Computed values

With PBEsol, we obtain for Sc substituting for Y (next to 6 Te) in PtY5Te4 (Fmmm) (1 in every 15 substituted) a substitution energy of 0.5 eV.
Calculations on As substituting for Sb in CuYbSb (Cmc2_1) (1 in every 8 substituted) with BEEF-vdW (remark: doubtful: it includes the strain energy of another functional's geometry) yield a substitution energy of -0.3 eV.
With r2SCAN+rVV10, we obtain for La substituting for Sc in GaCoIrSc (F-43m) (1 in every 8 substituted) a substitution energy of 2.9 eV.
Calculations on Sn substituting for P in GaBPSb (P3m1) (1 in 9) with r2SCAN (remark: doubtful) yield a substitution energy of 2.2 eV.
Calculations on As substituting for Sn (site 2 of 6) in Sn3GeSi2 (Cm) (1 in every 18 substituted) with r2SCAN+rVV10+SOC (remark: doubtful: it includes the strain energy of another functional's geometry) yield a substitution energy of 0.5 eV.
Calculations on Cu substituting for Rh in BaRhPt2Ga4 (R-3m) (1 in 4) with PBEsol yield a substitution energy of 1.0 eV.
Calculations on Sc substituting for As in Ag3AsO4 (P-43n) (1 in every 4 substituted) with r2SCAN yield a substitution energy of -2.4 eV.
Calculations on Hg substituting for In in rock-salt InN (Fm-3m) (1 in 16) with HSE06 (remark: doubtful: it includes the strain energy of another functional's geometry) yield a substitution energy of 3.6 eV.
With r2SCAN+D3(BJ)-ATM, we obtain for Pt substituting for Zn in WZnO4 (P2/c) (1 in every 4 substituted) a substitution energy of 4.7 eV.
With BEEF-vdW, we obtain for Cl substituting for S (site 2 of 6) in ScAs3S6 (P21/m) (1 in 24) (remark: doubtful: it includes the strain energy of another functional's geometry) a substitution energy of 0.1 eV.
Calculations on Ag substituting for Cu in Cu3Ge (P63/mmc) (1 in 18) with HSE06 yield a substitution energy of 0.5 eV.
With HSE06, we obtain for Al substituting for In in InIr2Zr (I4/mmm) (1 in every 8 substituted) a substitution energy of -1.2 eV.
With r2SCAN, we obtain for Fe substituting for Ir in In9Ir2Ba (P6/mmm) (1 in every 4 substituted) a substitution energy of 1.8 eV.
Calculations on Au substituting for Ag (next to 5 Ag and 7 Pt) in Pt7Ag5 (P2/m) (1 in 10) with r2SCAN yield a substitution energy of -0.1 eV.
Calculations on Mn substituting for Ti in Au2Ti (I4/mmm) (1 in every 9 substituted) with r2SCAN yield a substitution energy of 0.5 eV.
With SCAN+rVV10, we obtain for Ni substituting for Co in Ga3Co2Sr (Cmcm) (1 in every 8 substituted) (remark: doubtful: it includes the strain energy of another functional's geometry) a substitution energy of -0.6 eV.
With r2SCAN, we obtain for Ti substituting for Y (17-fold site) in YSi3 (I4/mmm) (1 in 8) a substitution energy of 1.9 eV.
Calculations on Li substituting for Ga in β-GaSe (1 in every 16 substituted) with HSE06+D3(BJ) (remark: doubtful: it includes the strain energy of another functional's geometry) yield a substitution energy of 1.0 eV.
Calculations on Au substituting for Pt in Al5Pt (I4/mcm) (1 in every 4 substituted) with HSE06 (remark: doubtful: it includes the strain energy of another functional's geometry) yield a substitution energy of 2.4 eV.
Calculations on S substituting for O in BiCuO2 (Immm) (1 in every 16 substituted) with SevenNet-0 (machine-learned potential) yield a substitution energy of 2.1 eV.
Calculations on Sc substituting for Cr in CrMgO3 (R-3) (1 in every 8 substituted) with PBEsol yield a substitution energy of -3.4 eV.
Calculations on Sc substituting for Co in Sn2Co (I4/mcm) (1 in every 8 substituted) with MACE-MPA-0 (machine-learned potential) yield a substitution energy of -0.4 eV.
Calculations on Li substituting for Zn in SrNiCuZn (R3m) (1 in 8) with HSE06 (remark: doubtful: it includes the strain energy of another functional's geometry) yield a substitution energy of 0.7 eV.
With r2SCAN+SOC, we obtain for Pb substituting for Ti (3-fold site) in epsilon-TiO (1 in every 18 substituted) (remark: doubtful: it includes the strain energy of another functional's geometry) a substitution energy of 5.2 eV.
With HSE06, we obtain for N substituting for C in RbC2O2 (P-1) (1 in every 12 substituted) (remark: doubtful: it includes the strain energy of another functional's geometry) a substitution energy of 2.0 eV.
Calculations on Cl substituting for B in CrB-type NbB (Cmcm) (1 in 14) with PBEsol yield a substitution energy of 4.8 eV.
Calculations on Sr substituting for Ca in SnCaO3 (R-3) (1 in every 6 substituted) with r2SCAN yield a substitution energy of 0.4 eV.
Calculations on Re substituting for Mn in Ni7Mn2Y3 (C2/m) (1 in every 6 substituted) with SOGGA11 (remark: doubtful: it includes the strain energy of another functional's geometry) yield a substitution energy of 0.4 eV.
With PBEsol, we obtain for Ta substituting for Mg (3-fold site) in Mg3BN3 (P63/mmc) (1 in 24) (remark: doubtful) a substitution energy of 2.1 eV.
With r2SCAN, we obtain for Pb substituting for Si in wurtzite-stannite Cu2MgSiSe4 (1 in every 4 substituted) a substitution energy of 1.1 eV.
With MS-PBEl, we obtain for Ga substituting for In (site 1 of 2) in In3Au13 (P-6m2) (1 in every 6 substituted) (remark: doubtful: it includes the strain energy of another functional's geometry) a substitution energy of 0.2 eV.
With HSE06, we obtain for Ga substituting for B in Al6BAs7 (R3m) (1 in every 4 substituted) (remark: doubtful: it includes the strain energy of another functional's geometry) a substitution energy of -2.5 eV.